compound, system, method, remark, result
reaction Ru(C2H5)Cp(CO)2* → Ru(cyclo[CCHCHCHCH])(C2H5)(CO)2* + H* on Ru(0001) precovered with 3.8 NH per nm², 1.59 nm² of surface per periodic cell, harmonic transition-state theory on RPBE//rev-vdW-DF2, "the barrier may be too high, as the path starts above the reactants' lowest state; may be too fast, as any rise to the separated fragments isn't counted; the reactant is unbound in this method, so this means little", log10 k_fwd (s⁻¹) at 200 °C 8.3; log10 k_fwd (s⁻¹) at 300 °C 9.1; log10 k_fwd (s⁻¹) at 400 °C 9.7
the reaction Ti(NH)* → TiN* + H* on N/Ti-terminated TiN(100), -, harmonic transition-state theory on optB88-vdW//rev-vdW-DF2, "the same calculation in rev-vdW-DF2 missed its lab check on barriers; the barrier may be too low, as DFT didn't follow the whole path", "log10 k_fwd (s⁻¹) at 200 °C 4.8; log10 k_fwd (s⁻¹) at 300 °C 6.1; log10 k_fwd (s⁻¹) at 400 °C 7.0; log₁₀(k_−1/s⁻¹), reverse step, per site with θ = 1 for each reacting adsorbate, T = 300 °C 10.4"
the reaction cyclo[CCCH(O)CHCHCH]* + O* → cyclo[CCCCH(O)CHCH]* + OH* on Mo(321), -, harmonic transition-state theory on rev-vdW-DF2, this method missed its lab check on barriers, "200 °C forward rate constant per site at unit coverages, log10(k/s⁻¹) -5.6; 300 °C forward rate constant per site at unit coverages, log10(k/s⁻¹) -2.4; 400 °C forward rate constant per site at unit coverages, log10(k/s⁻¹) -0.1; log₁₀(k_−1/s⁻¹), reverse step, per site with θ = 1 for each reacting adsorbate, T = 300 °C 3.8"
the reaction CCHCHCCHCHCHCO* → CHCHCHCCHCHC* + CO* on Rh(211), -, harmonic transition-state theory on optB88-vdW//rev-vdW-DF2, the same calculation in rev-vdW-DF2 missed its lab check on barriers, "log10 k_fwd (s⁻¹) at 200 °C 10.6; log10 k_fwd (s⁻¹) at 300 °C 11.2; log10 k_fwd (s⁻¹) at 400 °C 11.5; log₁₀(k_−1/s⁻¹), reverse step, per site with θ = 1 for each reacting adsorbate, T = 300 °C -0.4"
reaction Mo((CH3)3CNH)(NH3)* → Mo((CH3)3CN)(NH3)* + H* on Mo/N-terminated β-Mo2N(001), -, harmonic transition-state theory on rev-vdW-DF2, "this method missed its lab check on barriers; the program warned about an electronic state; the barrier may be too low, as DFT didn't follow the whole path", "log10 k_fwd (s⁻¹) at 200 °C 3.9; log10 k_fwd (s⁻¹) at 300 °C 5.6; log10 k_fwd (s⁻¹) at 400 °C 6.8; log₁₀(k_−1/s⁻¹), reverse step, per site with θ = 1 for each reacting adsorbate, T = 300 °C 1.8"
the reaction SiIN(CH3)2* → SiN(CH3)2* + I* on Si-terminated NbSi2(10-12), -, harmonic transition-state theory on rev-vdW-DF2, this method missed its lab check on barriers, "log10 k_fwd (s⁻¹) at 200 °C 8.4; log10 k_fwd (s⁻¹) at 300 °C 9.2; log10 k_fwd (s⁻¹) at 400 °C 9.8; log₁₀(k_−1/s⁻¹), reverse step, per site with θ = 1 for each reacting adsorbate, T = 300 °C 3.4"
Al(CH3)3F(ads) → Al(CH3)3(ads) + F(ads) on RhAl(110) with mixed Al/Rh termination, -, harmonic transition-state theory on RPBE//rev-vdW-DF2, "only an estimate, as no saddle converged", "log10 k_fwd (s⁻¹) at 200 °C 7.7; log10 k_fwd (s⁻¹) at 300 °C 8.3; log10 k_fwd (s⁻¹) at 400 °C 8.8; log₁₀(k_−1/s⁻¹), reverse step, per site with θ = 1 for each reacting adsorbate, T = 300 °C 9.0"
the reaction Hf(NH2)Cl* → HfCl* + NH2* on Hf/N-terminated HfN(100), -, harmonic transition-state theory on r²SCAN+rVV10//rev-vdW-DF2, the same calculation in rev-vdW-DF2 missed its lab check on barriers; the program warned about an electronic state, "log10 k_fwd (s⁻¹) at 200 °C -4.6; log10 k_fwd (s⁻¹) at 300 °C -1.6; log10 k_fwd (s⁻¹) at 400 °C 0.6; log₁₀(k_−1/s⁻¹), reverse step, per site with θ = 1 for each reacting adsorbate, T = 300 °C 10.5"
reaction Ir(C2H4)2(acac)* + O* → Ir(CH3C(O)CC(CH3)O)(C2H4)2* + OH* on Ir(211), acac: acetylacetonate, harmonic transition-state theory on r²SCAN+rVV10//rev-vdW-DF2, the same calculation in rev-vdW-DF2 missed its lab check on barriers, "200 °C forward rate constant per site at unit coverages, log10(k/s⁻¹) -5.1; 300 °C forward rate constant per site at unit coverages, log10(k/s⁻¹) -2.0; 400 °C forward rate constant per site at unit coverages, log10(k/s⁻¹) 0.3; log₁₀(k_−1/s⁻¹), reverse step, per site with θ = 1 for each reacting adsorbate, T = 300 °C -15.4"
elementary step CH3C(CH3)N* + * → CH3C(CH2)N* + H* on Al3Ta(110) with Al termination, -, harmonic transition-state theory on rev-vdW-DF2, this method missed its lab check on barriers, "log10 k_fwd (s⁻¹) at 200 °C 2.1; log10 k_fwd (s⁻¹) at 300 °C 3.8; log10 k_fwd (s⁻¹) at 400 °C 5.0; log₁₀(k_−1/s⁻¹), reverse step, per site with θ = 1 for each reacting adsorbate, T = 300 °C 9.4"
the reaction Al(N(CH3)2)(Me-amd)* → Al(N(CH3)2)* + Me-amd* on Al/Sc-terminated Al3Sc(111), "Me-amd: N,N'-dimethylacetamidinate", harmonic transition-state theory on optB88-vdW//rev-vdW-DF2, the same calculation in rev-vdW-DF2 missed its lab check on barriers; DFT didn't follow the whole path, "log10 k_fwd (s⁻¹) at 200 °C 1.1; log10 k_fwd (s⁻¹) at 300 °C 2.8; log10 k_fwd (s⁻¹) at 400 °C 4.1; log₁₀(k_−1/s⁻¹), reverse step, per site with θ = 1 for each reacting adsorbate, T = 300 °C 7.6"
Ir(PF3)4(ads) → Ir(PF3)3(ads) + PF3(ads) on mixed-terminated (Al/Ir) IrAl(110), -, harmonic transition-state theory on RPBE//rev-vdW-DF2, the saddle is mainly another motion than the bond's breaking, "log10 k_fwd (s⁻¹) at 200 °C 11.0; log10 k_fwd (s⁻¹) at 300 °C 11.2; log10 k_fwd (s⁻¹) at 400 °C 11.3; log₁₀(k_−1/s⁻¹), reverse step, per site with θ = 1 for each reacting adsorbate, T = 300 °C -12.4"
Cl loss from SiCl3CH3* to give SiCl2CH3* and Cl* on the Si-terminated (210) facet of TiSi (axis convention b < c < a), -, harmonic transition-state theory on RPBE//rev-vdW-DF2, "the reactant is unbound in this method, so this means little", log10 k_fwd (s⁻¹) at 200 °C 6.5; log10 k_fwd (s⁻¹) at 300 °C 7.5; log10 k_fwd (s⁻¹) at 400 °C 8.2
Co(PF3)4(ads) → Co(PF3)3(ads) + PF3(ads) on mixed-terminated (Al/Co) CoAl(110), -, harmonic transition-state theory on optB88-vdW//rev-vdW-DF2, the same calculation in rev-vdW-DF2 missed its lab check on barriers, "log10 k_fwd (s⁻¹) at 200 °C 10.3; log10 k_fwd (s⁻¹) at 300 °C 10.8; log10 k_fwd (s⁻¹) at 400 °C 11.2; log₁₀(k_−1/s⁻¹), reverse step, per site with θ = 1 for each reacting adsorbate, T = 300 °C -3.7"
reaction Ru(C6H6)(chd)* → Ru(chd)* + C6H6* on Ru/Si-terminated CsCl-type RuSi(110), "chd: 1,3-cyclohexadiene", harmonic transition-state theory on rev-vdW-DF2, "this method missed its lab check on barriers; only an estimate, as no saddle converged", "log10 k_fwd (s⁻¹) at 200 °C -9.5; log10 k_fwd (s⁻¹) at 300 °C -5.6; log10 k_fwd (s⁻¹) at 400 °C -2.8; log₁₀(k_−1/s⁻¹), reverse step, per site with θ = 1 for each reacting adsorbate, T = 300 °C -18.1; common logarithm of the reaction probability per molecule striking the surface from the gas at 300 °C -16.1"
"loss of one Cl atom from adsorbed SiCl3 to the W(110) surface, leaving SiCl2* and Cl*", -, harmonic transition-state theory on optB88-vdW//rev-vdW-DF2, the same calculation in rev-vdW-DF2 missed its lab check on barriers, "log10 k_fwd (s⁻¹) at 200 °C 11.4; log10 k_fwd (s⁻¹) at 300 °C 11.6; log10 k_fwd (s⁻¹) at 400 °C 11.7; log₁₀(k_−1/s⁻¹), reverse step, per site with θ = 1 for each reacting adsorbate, T = 300 °C 5.4"
CH* + O* → OH* + C* on the Cu(111) surface, -, harmonic transition-state theory on rev-vdW-DF2, this method missed its lab check on barriers, "200 °C forward rate constant per site at unit coverages, log10(k/s⁻¹) -3.7; 300 °C forward rate constant per site at unit coverages, log10(k/s⁻¹) -0.7; 400 °C forward rate constant per site at unit coverages, log10(k/s⁻¹) 1.4; log₁₀(k_−1/s⁻¹), reverse step, per site with θ = 1 for each reacting adsorbate, T = 300 °C 5.1"
the reaction MoOCl2* → MoCl2* + O* on Si-terminated Mo3Si(110), -, harmonic transition-state theory on RPBE//rev-vdW-DF2, -, "log10 k_fwd (s⁻¹) at 200 °C 8.6; log10 k_fwd (s⁻¹) at 300 °C 9.3; log10 k_fwd (s⁻¹) at 400 °C 9.8; log₁₀(k_−1/s⁻¹), reverse step, per site with θ = 1 for each reacting adsorbate, T = 300 °C 10.4"
SiFI2* → SiI2* + F* step on the Ni-terminated δ-Ni2Si(100) slab (axes b < a < c), -, harmonic transition-state theory on rev-vdW-DF2, this method missed its lab check on barriers, log10 k_fwd (s⁻¹) at 200 °C -3.2; log10 k_fwd (s⁻¹) at 300 °C -0.4; log10 k_fwd (s⁻¹) at 400 °C 1.6
step in which adsorbed TiCl4 and adsorbed SiI3 react to give adsorbed TiCl3 and adsorbed SiClI3 on Si-terminated C54-TiSi2(111), -, harmonic transition-state theory on optB88-vdW//rev-vdW-DF2, the same calculation in rev-vdW-DF2 missed its lab check on barriers; further bonds break past the saddle, "200 °C forward rate constant per site at unit coverages, log10(k/s⁻¹) 4.7; 300 °C forward rate constant per site at unit coverages, log10(k/s⁻¹) 6.2; 400 °C forward rate constant per site at unit coverages, log10(k/s⁻¹) 7.1; log₁₀(k_−1/s⁻¹), reverse step, per site with θ = 1 for each reacting adsorbate, T = 300 °C 13.0"
elementary step SiF3* + * → SiF2* + F* on TaSi2(10-12) with Si termination, -, harmonic transition-state theory on RPBE//rev-vdW-DF2, -, log10 k_fwd (s⁻¹) at 200 °C 9.3; log10 k_fwd (s⁻¹) at 300 °C 10.1; log10 k_fwd (s⁻¹) at 400 °C 10.6
reaction AlH3(N(CH3)3)* → AlH3* + N(CH3)3* on Al/Ni-terminated NiAl(110) precovered with 1.8 (Cp) per nm², 1.64 nm² of surface per periodic cell, harmonic transition-state theory on optB88-vdW//rev-vdW-DF2, "the same calculation in rev-vdW-DF2 missed its lab check on clean surfaces' barriers; only an estimate, as no saddle converged; may be too fast, as any rise to the separated fragments isn't counted", "log10 k_fwd (s⁻¹) at 200 °C 6.8; log10 k_fwd (s⁻¹) at 300 °C 8.1; log10 k_fwd (s⁻¹) at 400 °C 9.0; log10 of the reactive sticking coefficient at 300 °C, neglecting site blocking by the layer 0.0"
the reaction SiCl2F2* → SiClF2* + Cl* on Co/Si-terminated CoSi(100), -, harmonic transition-state theory on r²SCAN+rVV10//rev-vdW-DF2, "the same calculation in rev-vdW-DF2 missed its lab check on barriers; an adsorbed state has a lower form, perhaps behind a barrier; DFT didn't follow the whole path; the slab's lower magnetic state isn't used", log10 k_fwd (s⁻¹) at 200 °C 8.9; log10 k_fwd (s⁻¹) at 300 °C 9.4; log10 k_fwd (s⁻¹) at 400 °C 9.8
reaction AlH2(N(CH3)3)* → AlH(N(CH3)3)* + H* on Al-terminated γ-TiAl(110), -, harmonic transition-state theory on RPBE//rev-vdW-DF2, -, "log10 k_fwd (s⁻¹) at 200 °C 10.3; log10 k_fwd (s⁻¹) at 300 °C 10.8; log10 k_fwd (s⁻¹) at 400 °C 11.1; log₁₀(k_−1/s⁻¹), reverse step, per site with θ = 1 for each reacting adsorbate, T = 300 °C 9.1"
reaction CHOH* → CH* + OH* on Si-terminated PtSi(011) (axes b < a < c), -, harmonic transition-state theory on RPBE//rev-vdW-DF2, -, log10 k_fwd (s⁻¹) at 200 °C 3.2; log10 k_fwd (s⁻¹) at 300 °C 4.8; log10 k_fwd (s⁻¹) at 400 °C 5.9
reaction tmm* → CH2C(CH)CH2* + H* on Al-terminated θ-CuAl2(001), tmm: trimethylenemethane, harmonic transition-state theory on r²SCAN+rVV10//rev-vdW-DF2, the same calculation in rev-vdW-DF2 missed its lab check on barriers; the surface itself rearranges, "log10 k_fwd (s⁻¹) at 200 °C -6.9; log10 k_fwd (s⁻¹) at 300 °C -3.4; log10 k_fwd (s⁻¹) at 400 °C -0.9; log₁₀(k_−1/s⁻¹), reverse step, per site with θ = 1 for each reacting adsorbate, T = 300 °C 3.7"
the reaction SiH2OH* → SiHOH* + H* on Si-terminated Mo5Si3(110), -, harmonic transition-state theory on RPBE//rev-vdW-DF2, -, "log10 k_fwd (s⁻¹) at 200 °C 7.4; log10 k_fwd (s⁻¹) at 300 °C 8.4; log10 k_fwd (s⁻¹) at 400 °C 9.1; log₁₀(k_−1/s⁻¹), reverse step, per site with θ = 1 for each reacting adsorbate, T = 300 °C 7.8"
SiCl2I(ads) → SiCl2(ads) + I(ads) on NiSi(111) with mixed Ni/Si termination, -, harmonic transition-state theory on rev-vdW-DF2, this method missed its lab check on barriers, "log10 k_fwd (s⁻¹) at 200 °C 11.8; log10 k_fwd (s⁻¹) at 300 °C 11.9; log10 k_fwd (s⁻¹) at 400 °C 12.1; log₁₀(k_−1/s⁻¹), reverse step, per site with θ = 1 for each reacting adsorbate, T = 300 °C 6.5"